Computed values

| crystal | space group | case | theory | result |
|---|---|---|---|---|
| AlGaP<sub>2</sub> | P-4m2 | - | DFT-PBE | min. optical phonon freq. at Γ (imag. as negative) 122.2 cm-1; ε<sub>∞</sub> (isotropic average) 9.337 |
| WMo | Cmmm | - | WC | min. optical phonon freq. at Γ (imag. as negative) 142.6 cm-1 |
| GaIn<sub>3</sub>Se<sub>4</sub> | I-42m | under biaxial strain of -0.5% in the (001) plane | CHGNet 0.3.0 (machine-learned potential) | min. optical phonon freq. at Γ (imag. as negative) -55.63 cm-1 |
| rhombohedral BaTiO3 | R3m | -2.4% biaxial strain in the (0001) plane | PET-OMat-S+D3(BJ) (machine-learned potential) | min. optical phonon freq. at Γ (imag. as negative) 166.9 cm-1 |
| Cd2SSe | R3m | +1% biaxial strain in the (0001) plane | PBE+D3 | min. optical phonon freq. at Γ (imag. as negative) 34.54 cm-1 |
| 2H-SSeW | P6<sub>3</sub>mc | under biaxial strain of -1% in the (0001) plane | PET-OMat-S+D3(BJ) (machine-learned potential) | min. optical phonon freq. at Γ (imag. as negative) 23.35 cm-1 |
| AgZr | P4/nmm | fixed TiAg cell | DFT-r2SCAN | min. optical phonon freq. at Γ (imag. as negative) 113.5 cm-1 |
| WMoS2Te2 | P-6m2 | - | PBE+D3(BJ) | min. optical phonon freq. at Γ (imag. as negative) 30.69 cm-1 |
| Mo<sub>4</sub>SSe<sub>4</sub>Te<sub>3</sub> | P3m1 | under biaxial strain of +3% in the (0001) plane | PET-OMat-S+D3(BJ) (machine-learned potential) | min. optical phonon freq. at Γ (imag. as negative) 17.08 cm-1 |
| BaMnAsBi | I4/mmm | - | DFT-PBE | min. optical phonon freq. at Γ (imag. as negative) 36.83 cm-1 |
| In6P4SbAs | Cm | - | PET-OMAD-S+D3(BJ) (machine-learned potential) | min. optical phonon freq. at Γ (imag. as negative) 42.69 cm-1 |
| CaGe<sub>2</sub>S<sub>5</sub>Si | Cm | - | MACE-MPA-0 (machine-learned potential) | min. optical phonon freq. at Γ (imag. as negative) -319.7 cm-1 |
| AlAsInSb | Pmm2 | under biaxial strain of -0.75% in the (100) plane | SevenNet-0+D3(BJ) (machine-learned potential) | min. optical phonon freq. at Γ (imag. as negative) 64.70 cm-1 |
| As<sub>2</sub>In<sub>4</sub>PSb | P3m1 | - | PET-MAD-S 1.6 (machine-learned potential) | min. optical phonon freq. at Γ (imag. as negative) 35.05 cm-1 |
| ZrSiC2 | P63mc | - | PET-OMAD-S (machine-learned potential) | min. optical phonon freq. at Γ (imag. as negative) 55.53 cm-1 |
| Al<sub>5</sub>GaP<sub>6</sub> | P31m | under biaxial strain of -1.6% in the (0001) plane | PET-MAD-S 1.6 (machine-learned potential) | min. optical phonon freq. at Γ (imag. as negative) 104.5 cm-1 |
| AsGaInP | Pmm2 | - | DFT-PBE | min. optical phonon freq. at Γ (imag. as negative) 64.73 cm-1 |
| N<sub>2</sub>NbSY | P-6m2 | - | DFT-PBE | min. optical phonon freq. at Γ (imag. as negative) 69.25 cm-1 |
| Si<sub>5</sub>Sn | P3m1 | under biaxial strain of +1.2% in the (0001) plane | GFN1-xTB (tight binding) | min. optical phonon freq. at Γ (imag. as negative) 52.30 cm-1 |
| HfO<sub>6</sub>Pb<sub>2</sub>Zr | P4/mmm | - | DFT-PBE | min. optical phonon freq. at Γ (imag. as negative) -134.9 cm-1 |
| Cs<sub>2</sub>NbO<sub>6</sub>Ta | Pmm2 | - | MACE-MPA-0 (machine-learned potential) | min. optical phonon freq. at Γ (imag. as negative) 49.04 cm-1 |
| Pb2SnTiO6 | P4mm | - | SevenNet-l3i5 (machine-learned potential) | min. optical phonon freq. at Γ (imag. as negative) 18.25 cm-1 |
| dhcp Al | P63/mmc | +1.5% shear strain between [1-100] and [11-20] | EAM (force field) | min. optical phonon freq. at Γ (imag. as negative) 65.98 cm-1 |
| BN<sub>2</sub>Sb | R3 | - | MACE-MPA-0+D3(BJ) (machine-learned potential) | min. optical phonon freq. at Γ (imag. as negative) -47.34 cm-1 |